Cu3Al2W2O12 (space group No. 201) | r2SCAN+U | density: 6.97 g/cm³
Al4SiC4 (space group Pmmn) | DFT (LDA) | density: 3.11 g/cm³ [observed: Al4SiC4 (hexagonal, P63mc): density 3.03 g/cm³]
Zr4AlC3 (space group P63/mmc) | DFT-r2SCAN | density: 5.81 g/cm³ | energy above competing phases: 16 meV/atom | cohesive energy: 7.04 eV/atom | states at Fermi level: 0.18 per eV per atom
HfTa2C3 (space group Immm) | DFT-PBEsol | density: 14.11 g/cm³ | energy above competing phases: 3 meV/atom | states at Fermi level: 0.28 per eV per atom
Ag2HgGeSe2S2 (space group P21), no spin | DFT-r2SCAN | density: 5.95 g/cm³ | cohesive energy: 2.89 eV/atom
Li2AgAlAs2 (space group No. 134) | r2SCAN+rVV10 | density: 4.53 g/cm³ | cohesive energy: 3.12 eV/atom | states at Fermi level: 0.149 per eV per atom
ZnCN2 (space group P42/mmc) | DFT-r2SCAN | density: 3.39 g/cm³ | cohesive energy: 4.76 eV/atom
Sc7PbB12Bi (space group No. 156) | r2SCAN+rVV10 | density: 5.52 g/cm³ | energy above competing phases: 68 meV/atom | cohesive energy: 6.08 eV/atom | states at Fermi level: 0.34 per eV per atom